Calculated properties

4H-CSi, v_Si defect, 4H polytype, charge -2, spin 1, on the quasi-cubic site of Si, about Cs symmetry, nucleus: Si with 4 C at 1.82 to 1.90 Å, 4.89 Å from the atom with the most spin, mean of 2 alike; HSE06 (remark: not fully relaxed; the isotropic part lacks core polarization); isotropic part of the ²⁹Si hyperfine tensor: 11.2 MHz; anisotropic ²⁹Si hyperfine constant b (A∥ = a + 2b): -0.28 MHz
Si-I, Zr_i defect, charge +2, spin 1, about C3v symmetry, nucleus: Si with 4 Si at 2.35 to 2.36 Å, 5.97 Å from the atom with the most spin, mean of 3 alike; r2SCAN on HSE06 geometries (remark: the isotropic part lacks core polarization); isotropic part of the ²⁹Si hyperfine tensor: -6.39 MHz; anisotropic ²⁹Si hyperfine constant b (A∥ = a + 2b): -0.35 MHz